Calculated properties

compound & space group & theory & volume [Å³ per atom] \\
\hline
Au1 I4 Sc1 & #12 & PET-MAD-S 1.6+D3(BJ) (machine-learned potential) & 34.0 \\